Calculated properties

At the optB86b-vdW on r²SCAN geometries level, vacancy-mediated Re diffusion in hexagonal hafnium metal (Hf) (P6₃/mmc) (Hf-site substitutional–vacancy pair, vacancy also on the Hf site) (remark: the same calculation in r2SCAN missed its lab check on differences between solutes) shows an activation energy of diffusion with equilibrium vacancies of 3.06 eV and an activation energy of diffusion at a fixed vacancy concentration of 0.74 eV. According to PBEsol on r²SCAN geometries, Mo migration by the vacancy mechanism in IrO2 (P42/mnm) (on Ir's site, paired with a vacancy of Ir, rich limits set by the pure elements or spontaneous vacancies, ignoring other compounds) (remark: the same calculation in r2SCAN missed its lab check; a lower path may be missing; diffusion in real samples may be far faster) has an activation energy of diffusion with equilibrium vacancies (Ir-rich) of 6.79 eV and an activation energy of diffusion with equilibrium vacancies (O-rich) of 4.14 eV. At the RPBE on r²SCAN geometries level, Co migration by the vacancy mechanism in OsAl (Pm-3m) (on Al's site, paired with a vacancy of Al, rich limits set by the pure elements or spontaneous vacancies, ignoring other compounds) (remark: the same calculation in r2SCAN missed its lab check; an upper bound; diffusion in real samples may be far faster) shows an activation energy of diffusion with equilibrium vacancies (Os-rich) of 5.50 eV and an activation energy of diffusion with equilibrium vacancies (Al-rich) of 6.23 eV. At the DFT (r2SCAN) level, Hf migration by the vacancy mechanism in Ta2C (P-3m1) (on Ta's site, paired with a vacancy of Ta, rich limits set by the pure elements or spontaneous vacancies, ignoring other compounds) (remark: this method missed its lab check; diffusion in real samples may be far faster) shows an activation energy of diffusion with equilibrium vacancies (Ta-rich) of 8.76 eV and an activation energy of diffusion with equilibrium vacancies (C-rich) of 7.66 eV.